First-principles data

compound & case & functional & remark & result \\
\hline
bond scission in Ta(CH$_{3}$O)$_{3}$(NH$_{2}$)* to give Ta(CH$_{3}$O)$_{3}$* and NH$_{2}$* on the N-terminated ε-TaN(10$\bar{1}$1) slab & - & harmonic transition-state theory on r²SCAN+rVV10//rev-vdW-DF2 & the same calculation in rev-vdW-DF2 missed its lab check on barriers & log10(k$_{1}$/s⁻¹), forward step, T = 200 °C 5.7; log10(k$_{1}$/s⁻¹), forward step, T = 300 °C 7.3; log10(k$_{1}$/s⁻¹), forward step, T = 400 °C 8.5; log₁₀(k_−1/s⁻¹), reverse step, per site with θ = 1 for each reacting adsorbate, T = 300 °C 4.6 \\
amorphous HfO$_{2}$ with 6.7 F/nm² & reaction Hf* + F* + Hacac(g) → Hf(acac)* + HF(g) at a top Hf atom (originally bonded to 5 F and 1 O), in-plane supercell area: 1.19 nm2 & ωB97M-V//r²SCAN+rVV10 & not checked against measurements; a state may be metastable; one patch of a glass that a learned potential made; the surface is metastable, as it has a lower form & ΔE$_{uptake}$ of the ligand -0.57 eV \\